S5Sr2Te2 in No. 2 / r2SCAN+rVV10 / nearest-neighbour bond length d(Te–S) 2.39 angstrom / nearest-neighbour bond length d(Sr–S) 2.97 angstrom
C26H16CuN4O4 in P-1 / r2SCAN+rVV10 / nearest-neighbour bond length d(H–C) 1.08 angstrom / nearest-neighbour bond length d(N–C) 1.16 angstrom / nearest-neighbour bond length d(C–O) 1.24 angstrom / C–C nearest-neighbor distance 1.38 angstrom / nearest-neighbour bond length d(Cu–O) 1.93 angstrom
AgVOF4 in P21/c / DFT-r2SCAN / nearest-neighbour bond length d(V–O) 1.59 angstrom / nearest-neighbour bond length d(V–F) 1.79 angstrom / nearest-neighbour bond length d(Ag–F) 2.34 angstrom
SrAu4Ga8Si in P4mm / DFT-r2SCAN / nearest-neighbour bond length d(Au–Si) 2.44 angstrom / nearest-neighbour bond length d(Ga–Si) 2.59 angstrom / nearest-neighbour bond length d(Au–Ga) 2.63 angstrom / nearest-neighbour bond length d(Sr–Au) 3.33 angstrom
C6H5ClN2O2 in No. 2 / r2SCAN+rVV10 / nearest-neighbour bond length d(H–N) 1.01 angstrom / nearest-neighbour bond length d(C–H) 1.08 angstrom / nearest-neighbour bond length d(O–N) 1.24 angstrom / nearest-neighbour bond length d(C–N) 1.33 angstrom / C–C nearest-neighbor distance 1.37 angstrom / nearest-neighbour bond length d(C–Cl) 1.73 angstrom
Li4CuI5 in R3m / r2SCAN+rVV10 / nearest-neighbour bond length d(Cu–I) 2.62 angstrom / nearest-neighbour bond length d(Li–I) 2.72 angstrom
Na2NpS4Sc in No. 10 / DFT-r2SCAN / nearest-neighbour bond length d(Sc–S) 2.63 angstrom / nearest-neighbour bond length d(Np–S) 2.78 angstrom / nearest-neighbour bond length d(Na–S) 2.85 angstrom
Cl3HSr in No. 14 / DFT-r2SCAN / nearest-neighbour bond length d(H–Cl) 1.35 angstrom / nearest-neighbour bond length d(Sr–Cl) 2.92 angstrom
AlHf4N3 in No. 194 / DFT-r2SCAN / nearest-neighbour bond length d(Hf–N) 2.22 angstrom / nearest-neighbour bond length d(Al–Hf) 2.93 angstrom
AsBrCl6Cu in No. 1 / r2SCAN+rVV10 / nearest-neighbour bond length d(As–Cl) 2.17 angstrom / nearest-neighbour bond length d(Cu–Cl) 2.23 angstrom / nearest-neighbour bond length d(Br–Cl) 2.36 angstrom
Am3AsSe2 in Immm / r2SCAN+rVV10 / nearest-neighbour bond length d(Am–As) 2.96 angstrom / nearest-neighbour bond length d(Am–Se) 2.98 angstrom
In4MgSc5 in No. 47 / DFT-r2SCAN / nearest-neighbour bond length d(Sc–In) 3.11 angstrom / nearest-neighbour bond length d(Sc–Mg) 3.17 angstrom
Au13Pd2 in No. 2 / DFT-r2SCAN / Au–Au nearest-neighbor distance 2.86 angstrom / nearest-neighbour bond length d(Pd–Au) 2.86 angstrom
Al4CaGa3 in No. 123 / DFT-r2SCAN / Ga–Ga nearest-neighbor distance 2.47 angstrom / nearest-neighbour bond length d(Ga–Al) 2.59 angstrom / nearest-neighbour bond length d(Ca–Ga) 3.37 angstrom
Ag2Cl8SnTl in No. 2 / r2SCAN+rVV10 / nearest-neighbour bond length d(Sn–Cl) 2.46 angstrom / nearest-neighbour bond length d(Ag–Cl) 2.56 angstrom / nearest-neighbour bond length d(Tl–Cl) 2.69 angstrom
BaHgPaBr6 in P-31c / r2SCAN+rVV10 / nearest-neighbour bond length d(Pa–Br) 2.81 angstrom / nearest-neighbour bond length d(Ba–Br) 3.23 angstrom / nearest-neighbour bond length d(Hg–Br) 3.52 angstrom
CdI8Na3Rb3 in No. 166 / r2SCAN+rVV10 / nearest-neighbour bond length d(Cd–I) 3.04 angstrom / nearest-neighbour bond length d(Na–I) 3.21 angstrom / nearest-neighbour bond length d(Rb–I) 3.59 angstrom
Ba2La3Cu2CmO10 in Amm2 / r2SCAN+U / nearest-neighbour bond length d(Cu–O) 1.94 angstrom / Cm–O nearest-neighbor distance 2.31 angstrom / nearest-neighbour bond length d(La–O) 2.37 angstrom / nearest-neighbour bond length d(Ba–O) 2.92 angstrom
Al2Ni2Zn in No. 164 / DFT-r2SCAN / nearest-neighbour bond length d(Ni–Zn) 2.43 angstrom / nearest-neighbour bond length d(Ni–Al) 2.44 angstrom
C6H8NO3P in No. 4 / r2SCAN+rVV10 / nearest-neighbour bond length d(H–O) 1.02 angstrom / nearest-neighbour bond length d(H–N) 1.05 angstrom / nearest-neighbour bond length d(C–H) 1.08 angstrom / C–C nearest-neighbor distance 1.39 angstrom / nearest-neighbour bond length d(P–O) 1.51 angstrom
RbKCo2Cl8 in P-1 / r2SCAN+U+rVV10 / nearest-neighbour bond length d(Co–Cl) 2.17 angstrom / nearest-neighbour bond length d(K–Cl) 3.12 angstrom / nearest-neighbour bond length d(Rb–Cl) 3.39 angstrom
IrNi2 in No. 8 / DFT-r2SCAN / nearest-neighbour bond length d(Ni–Ir) 2.51 angstrom / Ni–Ni nearest-neighbor distance 2.52 angstrom
Ga2Pd4Sc3 in No. 12 / DFT-r2SCAN / nearest-neighbour bond length d(Pd–Ga) 2.57 angstrom / nearest-neighbour bond length d(Sc–Pd) 2.58 angstrom
AcHLiP in No. 129 / DFT-r2SCAN / nearest-neighbour bond length d(Ac–H) 2.59 angstrom / nearest-neighbour bond length d(Li–P) 2.59 angstrom